Computed values

The band of the Si-O stretch of O bonded to Hf and Si (mixed with the Hf-O stretch of O bonded to Hf and Si; motion of the slab's own bonds; one mode per cell) at the reacting site after the step O-Hf(C5H5)(OH)2* + H2O → O-Hf(OH)3* + CpH (earlier: HfCp(NMe2)3 binds at O-H and loses NMe2 as HNMe2, then H2O replaces the grafted group's NMe2 with OH, releasing HNMe2 (twice)) on α-cristobalite SiO₂(101) slab bearing 4.9 single silanols (≡Si-OH) per square nanometer of surface (cell area 1.6 nm²) was studied in PBEsol (remark: the product may have lower forms), where its average length of the stretching bonds equals 1.615 Å.
Within rev-vdW-DF2, the band of the N-H stretch of NH bonded to two Hf and Mo (one mode per cell) at the reacting site after the step N-H* + MoO2Cl2 → N-MoO2Cl* + HCl on amine-functionalized monoclinic HfO₂(001) (3.8 bridging NH₂ per nm², 3.8 bridging OH per nm²) (cell area 1.1 nm²) (remark: the product may have lower forms) is found to have an average length of the stretching bonds of 1.027 Å.
Within rev-vdW-DF2, the band of the Ga-O stretch of O bonded to Ga, In and Zn (mixed with the Zn-O stretch of O bonded to two Ga and two Zn; one mode per cell) at the reacting site after the step O-H* + ZnEt2 → O-ZnEt* + C2H6 on a-InGaZnO₄ (6.9 OH/nm²) (cell area 1.2 nm²) (remark: one small patch, and a learned potential made the glass; the product may have lower forms) is found to have an average length of the stretching bonds of 1.914 Å.
Within r2SCAN+rVV10, the band of the symmetric Si-N stretch of NH bonded to two Si (mixed with the rock of CH3 bonded to Si; Si-C stretch of CH3 bonded to Si; one mode per cell) at the reacting site after the step N-H* + SiMe3(NMe2) → N-SiMe3* + HNMe2 on Si(100)-(2×1), with one NH2 and one H on each dimer, and every NH2 on the same side of the row (1.2 nm² cell) (remark: the product may have lower forms) is found to have an average length of the stretching bonds of 1.731 Å, a bond-parallel Cartesian force constant k_∥ between the two bonded atoms of 19.4 eV/Å² and a band composition (share of the assigned motion) of 31 %.
The band of the C-H stretch of CH bonded to two C and Ru (the higher in wavenumber of 2 such; 2 modes per cell) at the reacting site after the step Ru(chd)(CO)3 → Ru(chd)(CO)2* + CO (chd = 1,3-cyclohexadiene) on (0001) face of beta-Si₃N₄ carrying 6.0 NH₂ sites and 6.0 NH sites per nm² (cell area 1.5 nm²) was studied in PBEsol (remark: the product may have lower forms), where its average length of the stretching bonds equals 1.095 Å.
Within PBEsol, the band of the symmetric C-H stretch of CH3 bonded to Al (one mode per cell) at the reacting site after the step AlMe3 → AlMe2* + Me* on Ru(0001) with hcp-site O at one-quarter-monolayer coverage in a (2×2) arrangement (cell area 1.0 nm²) (remark: the product may have lower forms) is found to have an average length of the stretching bonds of 1.104 Å.
The band of the Mo-O stretch of O bonded to two Cu and Mo (one mode per cell) at the reacting site after the step MoO2Cl2 → MoO2Cl* + Cl* on bare Cu(110) (1.1 nm² cell) was studied in PBEsol (remark: the product may have lower forms), where its average length of the stretching bonds equals 1.809 Å.
The band of the W-O stretch of O bonded to Mo and three W (mixed with the Mo-O stretch of O bonded to Mo and three W; the highest in wavenumber of 3 such; one mode per cell) at the reacting site after the step MoO2Cl* → MoO2* + Cl* (earlier: MoO2Cl2 dissociates at its bond to Cl) on pristine W(110) slab (cell area 1.1 nm²) was studied in r2SCAN+rVV10 (remark: other bonds also changed, which the equation doesn't show; the product may have lower forms), where its average length of the stretching bonds equals 2.116 Å and its bond-parallel Cartesian force constant k_∥ between the two bonded atoms equals 8.3 eV/Å².